Simulation summary

With r2SCAN molecular dynamics, we obtain for one impact of a neutral 50 eV Ar atom on Si(100)-(2×1):H with one H per dimer Si atom (75° from the surface normal, b = 1.98 Å from H (1.4 Å above the top) and b = 1.01 Å from H (1.4 Å above the top), T<sub>slab</sub> = 0 K, depth below the uppermost host atom, negative above) (remark: one trajectory, not a mean) a distance from the projectile to its nearest atom (at 0.8 fs) of 3.00 Å, a distance from the projectile to its nearest atom (at 5 fs) of 2.56 Å, a distance from the projectile to its nearest atom (at 9.2 fs) of 2.24 Å, a distance from the projectile to its nearest atom (at 13.4 fs) of 2.10 Å, a distance from the projectile to its nearest atom (at 17.6 fs) of 2.16 Å and a distance from the projectile to its nearest atom (at 21.8 fs) of 2.42 Å.